DFT results

compound; symmetry; functional; result
BaRhAsF; P4/nmm, #129; r²SCAN; minimum Drude plasma frequency over polarization directions 0.12 eV
Fe2AlB2; P4/mbm, #127; r²SCAN; "minimum Drude plasma frequency over polarization directions 2.30 eV; lowest plasmon frequency 23.82 eV; hyperbolic spectral bandwidth Δ(ħω) 0.00 eV"
CsRh2As2; I4/mmm; r²SCAN; "minimum Drude plasma frequency over polarization directions 1.36 eV; lowest plasmon frequency 21.10 eV; hyperbolic spectral bandwidth Δ(ħω) 0.13 eV"
primitive tetragonal LuRh4B4; -; r²SCAN; "minimum Drude plasma frequency over polarization directions 3.41 eV; lowest plasmon frequency 19.09 eV; hyperbolic spectral bandwidth Δ(ħω) 0.00 eV"
Re3P4; C2/m, #12; r²SCAN; minimum Drude plasma frequency over polarization directions 2.38 eV
ZrIr6Si4; P-6m2, #187; r²SCAN; "minimum Drude plasma frequency over polarization directions 2.34 eV; lowest plasmon frequency 22.76 eV; hyperbolic spectral bandwidth Δ(ħω) 0.00 eV"
NiB; I41/amd, #141; r²SCAN; "minimum Drude plasma frequency over polarization directions 3.60 eV; lowest plasmon frequency 23.38 eV; hyperbolic spectral bandwidth Δ(ħω) 0.00 eV"
Ta2WB2; P4/mbm, #127; r²SCAN; minimum Drude plasma frequency over polarization directions 3.07 eV